* Au2Zn5 (C2/c): r²SCAN per-atom electron population of the occupied Au(5d) states 9.8, band center ε_5d − E_F of occupied Au states -5.30 eV, per-atom electron population of the occupied Zn(3d) states 10, band center ε_3d − E_F of occupied Zn states -7.70 eV
* C₁₁H₁₄ClNO (P-1): r2SCAN+rVV10 average Bader volume per C atom 9.2 Å3, average Bader volume per H atom 6.3 Å3, average Bader volume per O atom 16.3 Å3, average Bader volume per N atom 13.9 Å3, average Bader volume per Cl atom 30.0 Å3
* Y2Pt3GaAl4 (P-4m2): r²SCAN density of states at the Fermi energy 0.56 per eV per atom
* MnGeF6 (R-3): r2SCAN+U average QTAIM charge of Mn 1.71 e, average QTAIM charge of Ge 2.82 e, average QTAIM charge of F -0.76 e